Computed values

Q: What does harmonic transition-state theory on rev-vdW-DF2 give for SiBrI3(ads) → SiI3(ads) + Br(ads) on clean Si-terminated ZrSi2(021), axes c < a < b (remark: this method missed its lab check on barriers; the surface itself rearranges; only an estimate, as no saddle converged)?
A: The log10 of the reverse rate constant in s⁻¹ at 300 °C, per site at unit coverages is -2.7 and the log10 of the reaction probability per gas-surface collision at 300 °C is 0.0.

Task: estimate the PBEsol ΔSCF on r2SCAN+rVV10 geometries result for a Cl atom (bonded to 2 Zn of the surface) of reacted SiH2Cl2 (split into ClFH2Si (with F from the slab, with no bond to the surface) and Cl (on Zn)) on fluorinated wurtzite ZnO(10-10), with 11.9 F per nm² (coverage 0.75 per nm²) (remark: its lab check passed, but had no case like this; the surface is metastable, as it has a lower form; other products may be lower).
Answer: E_B(Cl 2p3/2) (adsorbate-free surface E_vac = 0, calibrated to one experimental line) 205.34 eV

Q: What does r2SCAN+rVV10 give for the reaction TiCl3* → TiCl2* + Cl* (further dissociation; following TiCl4 → TiCl3* + Cl*; the grafted Ti is bonded to two Ge of the surface) on bare Ge(100), with buckled dimers (p(2×2)) (lateral cell area of 1.28 nm²)?
A: The R(Cl-Ge) in the transition-state geometry, new bond is 2.27 Å, the R(Ti-Cl) in the transition-state geometry, bond broken is 3.15 Å and the lower-bound estimate of the transition structure's imaginary frequency is 71 cm^-1.

Q: What does rev-vdW-DF2 give for the dissociation of adsorbed NH3 into adsorbed NH2 and H on CH2CHCH2-precovered Mo(321) (2.7 CH2CHCH2 per nm²) (lateral cell area: 1.11 nm²) (remark: this method missed its lab check on clean surfaces' barriers; any barrier to entering the layer is left out)?
A: The E_a,app (from the gas-phase reactant) is -0.25 eV.

Task: estimate the DD-RSH-CAM result for an interstitial Cr atom (Cr_i) in cubic CaF2 (Fm-3m) (remark: a lower state may be missing; a further charge may be stable; the carriers may be the host's own; a charge may not be stable; this method missed its lab check).
Answer: maximum stable charge state 4 e

Task: estimate the r2SCAN+rVV10 result for one NH3 molecule in GeS2 with an amorphous structure (energetically preferred site in one glass model, centered 2.14 Å from the nearest atom of the unperturbed network, closest approach N–Ge at 1.99 Å, guest at rest) (remark: a learned potential made the glass; bonds of the glass change).
Answer: 7th highest harmonic eigenfrequency of the guest with the glass immobilised 810 cm^-1, 8th highest harmonic eigenfrequency of the guest with the glass immobilised 790 cm^-1, 9th highest harmonic eigenfrequency of the guest with the glass immobilised 460 cm^-1, 10th highest harmonic eigenfrequency of the guest with the glass immobilised 270 cm^-1, 11th highest harmonic eigenfrequency of the guest with the glass immobilised 240 cm^-1 and 12th highest harmonic eigenfrequency of the guest with the glass immobilised 200 cm^-1

Q: What does DLPNO-CCSD(T)/CBS//B3LYP-D4 plus ωB97M-V/SMD solvation give for Si-Cl bond cleavage in Si(SiH3)3-Cl (cluster model of halogen-etched Si) by aqueous OH⁻ (no further explicit waters, etchant at 1 mol/L, direct path with no adduct) (remark: this method missed its lab check; rough, as its top isn't a saddle; with so few waters the barrier may be far off)?
A: The free energy of activation ΔG_act (25 °C, max. rise from reactants or any prior minimum) is 23.3 kJ/mol and the log10 of the Eyring rate constant per bond (s⁻¹) at 25 °C and 1 M etchant is 8.7.

Q: What does r2SCAN ΔSCF give for amorphous indium-gallium oxide (3:1 In:Ga) (free of defects) (remark: such values missed their lab check; a learned potential made the glass)?
A: The change in the mean O 1s − In 3d binding-energy difference relative to crystalline In2O3, highest of 8 quenched samples is 0.00 eV and the sample-to-sample variation (1σ) of the shift in the average O 1s minus In 3d binding-energy separation for 8 quenched samples is 0.03 eV.

Q: What does PW6B95-D3(BJ)//ωB97X-D3(BJ) give for the gas-phase protolysis Ti(N(CH3)2)4 + CH3CH(CH3)OH → Ti(CH3CH(CH3)O)(N(CH3)2)3 + HN(CH3)2 (remark: the same calculation in ωB97M-V missed its lab check on activation energies)?
A: The H(TS) − H(separated reactants) at 298 K on the singlet (S = 0) surface is -10.1 kJ/mol.

Task: estimate the PBEsol ΔSCF on r2SCAN geometries result for an added Al atom (bonded to 1 O at 1.81 Å and 3 N at 1.84 to 1.93 Å; 0.3 Å outside the electrode's outer plane) at Al on Ta's site (0.3 Å outside the electrode's outer plane) in a stack of monoclinic HfO2(001) between TaN(001) electrodes (remark: atoms' shifts narrowly missed their lab check; one small model of the interface; the stack has a lower, rebuilt form; includes a wider rearrangement of the stack; the oxide's binding energies are probably too high).
Answer: Al 2p XPS peak position in binding energy (E_F = 0, calibrated to one measured peak) 74.21 eV

Task: estimate the LAK on r2SCAN geometries result for an O atom (bonded to 2 In and 2 Zn at 2.00 to 2.29 Å) in amorphous indium-zinc oxide (1:1 In:Zn) (no defects, quench #6) (remark: such values missed their lab check; a learned potential made the glass).
Answer: nuclear quadrupole coupling constant C_Q of ¹⁷O -2.71 MHz

Task: estimate the r2SCAN+rVV10 on rescaled rev-vdW-DF2 geometries result for Zr in place of one Si atom 0.6 Å below the Co/Si-terminated CoSi(100) surface (remark: the same calculation in rev-vdW-DF2 missed its lab check on pure metals; the slab may have a lower magnetic state; the clean slab may be magnetic).
Answer: substitutional formation energy E_form (Zr supplied by solid zirconium, Si removed to solid silicon) 0.37 eV